Computed values

| crystal | space group | system | measured | method | remark | result |
|---|---|---|---|---|---|---|
| tetragonal Cs2GeCl5Br | I4mm, no. 107 | Te dopant on a Br site, 1 out of 4 | - | r2SCAN0 | doubtful | computed largest eigenvalue gap in the neighborhood of the Fermi level 2.314 eV |
| wurtzite silicon carbide | - | H dopant on a Si site, 1 out of 24 | undoped SiC (2H, P63mc): band gap 3.3 eV | DD-RSH-CAM | doubtful | computed largest eigenvalue gap in the neighborhood of the Fermi level 1.811 eV |
| rhombohedral Mn3PtS8 | R-3m, no. 166 | neutral S-site vacancy (next to 2 Mn and 1 Pt), supercell size: 24 atoms | - | PBEsol0 | doubtful | computed largest eigenvalue gap in the neighborhood of the Fermi level 0.404 eV; computed energy separation between the highest filled and lowest empty states 0.404 eV |
| half-Heusler TiPtGe | F-43m | - | - | TASK | - | computed largest eigenvalue gap in the neighborhood of the Fermi level 1.237 eV; computed energy separation between the highest filled and lowest empty states 1.237 eV |